| formula | symmetry | system | method | remark | result |
|---|---|---|---|---|---|
| CsCdTlCl6 | P312, no. 149 | - | SCAN+rVV10 | doubtful | hole effective mass m_h* harmonically averaged over directions 4.400 m_0 |
| SrRhO6I | P312 | - | HISS+SOC | doubtful | hole effective mass m_h* harmonically averaged over directions 4.249 m_0 |
| ZnHfN2 | R-3m, no. 166 | - | r2SCAN meta-GGA | - | hole effective mass m_h* harmonically averaged over directions 0.500 m_0 |
| K2AgBr5 | I4mm | - | HSE06 hybrid DFT | - | hole effective mass m_h* harmonically averaged over directions 0.320 m_0 |
| ZrBrCl | P2_1/m, no. 11 | - | rVV10 | doubtful: the gap is so narrow that the bands may be inverted | hole effective mass m_h* harmonically averaged over directions 0.866 m_0 |
| La2InGaO6 | C2/m | - | AM05 | - | hole effective mass m_h* harmonically averaged over directions 1.614 m_0 |
| ZrSHBr | R3m, no. 160 | - | r2SCAN+D3(BJ)-ATM | - | hole effective mass m_h* harmonically averaged over directions 1.024 m_0 |
| AgAlTeSe | I2_12_12_1, no. 24 | - | r2SCAN meta-GGA | - | hole effective mass m_h* harmonically averaged over directions 0.369 m_0; Hill shear modulus 17.16 GPa; E_VRH 46.39 GPa; mixing energy relative to AgAlSe2 and AgAlTe2 in the P-4m2 structure 8.105 meV per atom; Voigt-Reuss-Hill Poisson ratio ν_VRH 0.351; longitudinal sound velocity v_l (polycrystalline) 3.808 km s⁻¹ |
| NaLiMgTe2 | Cm, no. 8 | - | HSE06 hybrid DFT | - | hole effective mass m_h* harmonically averaged over directions 0.645 m_0; Hill shear modulus 12.59 GPa; E_VRH 32.16 GPa; Voigt-Reuss-Hill Poisson ratio ν_VRH 0.277; longitudinal sound velocity v_l (polycrystalline) 3.346 km s⁻¹; transverse wave speed c_T in a polycrystalline solid 1.858 km s⁻¹ |
| FrRb2Br3 | P-3m1, no. 164 | - | GGA-PBEsol | - | hole effective mass m_h* harmonically averaged over directions 1.490 m_0; Hill shear modulus 6.28 GPa; E_VRH 16.25 GPa; elastic modulus C11 20.89 GPa; elastic modulus C12 7.38 GPa |
| KRbAsOF5 | Imm2, no. 44 | - | OFR2 | doubtful | hole effective mass m_h* harmonically averaged over directions 3.117 m_0 |
| ZrSn2S4Se2 | C2/m | sheet, 2 layers | rVV10 | - | hole effective mass m_h* harmonically averaged over directions 0.579 m_0 |
| Rb2MgSnTe4 | I-42m, no. 121 | - | SCAN | - | hole effective mass m_h* harmonically averaged over directions 0.743 m_0 |
| BaSrBi2O5 | Pnma, no. 62 | - | r2SCAN meta-GGA | - | hole effective mass m_h* harmonically averaged over directions 1.703 m_0; mixing energy relative to Sr2Bi2O5 and Ba2Bi2O5 in the Pnma structure 3.255 meV per atom |
| Cr2Ga2SeS5 | Cm, no. 8 | - | r2SCAN+rVV10 | - | hole effective mass m_h* harmonically averaged over directions 1.688 m_0; largest local spin magnetic moment μ_spin 3.069 μ_B; mixing energy relative to CrGaSe3 and CrGaS3 in the Cmc21 structure 4.947 meV per atom |
| AsNO | Cc, no. 9 | - | mBJ | doubtful | hole effective mass m_h* harmonically averaged over directions 2.843 m_0 |